When K2NaAlF6 [Fm-3m] (-0.75% biaxial strain in the (111) plane) is calculated with PET-MAD-S 1.6 (machine-learned potential), the energy relative to the unstrained cell is 0.497 meV/atom and the mean in-plane stress, positive in tension is -0.781 GPa. When AgF6Sn [P-1] (-3% biaxial strain in the (001) plane) is calculated with SevenNet-l3i5 (machine-learned potential) (remark: doubtful: it relaxed to a cell whose proportions differ from the given one's by over 8%), the energy relative to the unstrained cell is 1.631 meV/atom and the mean in-plane stress, positive in tension is -0.600 GPa. We ran LDA on C [Fmmm] (-1% uniaxial strain along [100]) and found that its energy relative to the unstrained cell is 3.419 meV/atom and its uniaxial stress, positive in tension is -11.03 GPa. We ran CHGNet 0.3.0 (machine-learned potential) on LuO3Y [P3m1] (-3% biaxial strain in the (0001) plane) and found that its energy relative to the unstrained cell is 19.36 meV/atom and its mean in-plane stress, positive in tension is -8.101 GPa. We ran GGA-PBEsol on double perovskite La2MgO6Zr (-0.75% uniaxial strain along [100]) and found that its energy relative to the unstrained cell is 0.488 meV/atom and its uniaxial stress, positive in tension is -1.454 GPa. When GaAlNP [P3m1] (+1.6% biaxial strain in the (0001) plane) is calculated with LDA, the energy relative to the unstrained cell is 5.754 meV/atom and the mean in-plane stress, positive in tension is 3.752 GPa. When GeN4Si2 [Imma] (+2.4% uniaxial strain along [100], other dimensions held) is calculated with CHGNet 0.3.0 (machine-learned potential), the energy relative to the unstrained cell is 6.188 meV/atom and the uniaxial stress, positive in tension is 9.179 GPa. We ran PBE+D3(BJ) on anti-Ruddlesden-Popper Ba4Sb2O [I4/mmm] (-3% uniaxial strain along [110]) and found that its energy relative to the unstrained cell is 7.188 meV/atom and its uniaxial stress, positive in tension is -2.233 GPa. When CHf [P63mc] (-0.5% biaxial strain in the (0001) plane) is calculated with revPBE, the energy relative to the unstrained cell is 0.368 meV/atom and the mean in-plane stress, positive in tension is -0.730 GPa. We ran GGA-PBE on MgO3Si [R32] (-1.2% uniaxial strain along [1-100]) and found that its energy relative to the unstrained cell is 1.288 meV/atom and its uniaxial stress, positive in tension is -3.635 GPa. When ordered Hf0.5Ti0.5VO4 [Pm] (+2.4% biaxial strain in the (010) plane) is calculated with HSE03 (remark: doubtful: it includes the strain energy of another functional's geometry), the energy relative to the unstrained cell is 9.918 meV/atom. When Co3RuSi4 [R3] (-4.5% uniaxial strain along [1-100], other dimensions held) is calculated with SevenNet-0 (machine-learned potential), the energy relative to the unstrained cell is 23.82 meV/atom and the uniaxial stress, positive in tension is -16.07 GPa. When ordered Si0.5Ge0.5 [R3m] (+1% biaxial strain in the (0001) plane) is calculated with PET-MAD-S 1.6 (machine-learned potential), the energy relative to the unstrained cell is 2.261 meV/atom and the mean in-plane stress, positive in tension is 1.689 GPa. We ran PET-OMAD-S (machine-learned potential) on HfN3TiZr [P3m1] (-1.5% biaxial strain in the (0001) plane) and found that its energy relative to the unstrained cell is 5.854 meV/atom and its mean in-plane stress, positive in tension is -5.953 GPa. When ordered W0.25Mo0.75S2 [Imm2] (-1.5% biaxial strain in the (010) plane) is calculated with GFN1-xTB (tight binding) (remark: doubtful: it relaxed to a cell whose proportions differ from the given one's by over 8%), the energy relative to the unstrained cell is 5.075 meV/atom and the mean in-plane stress, positive in tension is -3.161 GPa. We ran GGA-PBEsol on AlGaInSb3 [Imm2] (-1% biaxial strain in the (100) plane) and found that its energy relative to the unstrained cell is 2.001 meV/atom and its mean in-plane stress, positive in tension is -1.018 GPa. We ran rev-vdW-DF2 on ordered W0.75Mo0.25S0.5Se1.5 [P3m1] (-1% uniaxial strain along [1-100]) and found that its energy relative to the unstrained cell is 1.207 meV/atom and its uniaxial stress, positive in tension is -1.918 GPa. We ran SCAN on ordered PbS0.5Se0.5 [P4/mmm] (-2.4% biaxial strain in the (001) plane) and found that its energy relative to the unstrained cell is 16.57 meV/atom and its mean in-plane stress, positive in tension is -4.064 GPa. We ran GGA-PBEsol on beta-quartz O2Si (-3% biaxial strain in the (11-20) plane) and found that its energy relative to the unstrained cell is 16.78 meV/atom and its mean in-plane stress, positive in tension is -6.042 GPa. We ran rigid-ion Morse (force field) on SnSi3O8 [Cmmm] (+1.2% uniaxial strain along [100]) and found that its energy relative to the unstrained cell is 1.391 meV/atom and its uniaxial stress, positive in tension is 3.987 GPa. When HfMoN2 [P-3m1] (+0.8% biaxial strain in the (10-10) plane) is calculated with PET-OMat-S (machine-learned potential), the energy relative to the unstrained cell is 2.694 meV/atom and the mean in-plane stress, positive in tension is 4.662 GPa. We ran GGA-PBEsol on CuAl2-type AgIn2 (+1.2% biaxial strain in the (100) plane) (remark: doubtful) and found that its energy relative to the unstrained cell is 1.620 meV/atom. We ran PET-OMat-S (machine-learned potential) on MoN2Zr [P-3m1] (+3% biaxial strain in the (11-20) plane, other dimensions held) and found that its energy relative to the unstrained cell is 38.95 meV/atom and its mean in-plane stress, positive in tension is 17.61 GPa. When rutile O2Sn (+3% biaxial strain in the (001) plane) is calculated with GGA-PBEsol, the energy relative to the unstrained cell is 17.87 meV/atom and the mean in-plane stress, positive in tension is 7.683 GPa.